Calculated properties

* FeGeS (P2_1/c): r2SCAN elastic constant C44 152 GPa, elastic constant C55 146 GPa, elastic constant C66 83.8 GPa, elastic constant C15 2.4 GPa, elastic constant C25 -2.2 GPa, elastic constant C35 0.1 GPa
* CaPa(PO4)2 (P-1): r2SCAN electron DOS mass mde 14 mₑ, effective conduction band density of states (300 K) 1.4e+21 per cm³, ΔE to next CB (same spin) 0.01 eV, energy separation to the opposite-spin conduction band minimum 0.59 eV, mdh* 15 mₑ, effective density of states in the valence band at room temperature 1.4e+21 per cm³